When tetragonal AsBa2O4S2Sc in I4/mmm is calculated with DFT-r2SCAN (remark: doubtful: the cell and its end members may not have kept one structure), the ΔH_mix relative to Ba2ScAsO6 (Fm-3m) and Ba2ScAsS6 (Fm-3m) is 261.5 meV per atom.